crystal  symmetry  case  theory  isotropic ¹⁴N hyperfine coupling a [MHz]  axial ¹⁴N hyperfine coupling b (A∥ = a + 2b) [MHz]  quadrupole coupling eQVzz/h of ¹⁴N [MHz]  field-gradient asymmetry η  net spin on the atom (in its Voronoi cell) [electrons]  net s spin on the atom (in its PAW sphere) [electrons]
wurtzite aluminum nitride  P6_3mc  N monovacancy (VN), charge +2, spin 1/2, about C3v symmetry, nucleus: N with 4 Al at 1.84 to 1.91 Å, 1.84 Å from the atom with the most spin, mean of 3 alike  hybrid DFT (HSE06)  5.25  1.68  0.46  0.17  0.031  0.002